r²SCAN predicts that SrCuAtO6 [P312] has a volume of 14 Å³ per atom.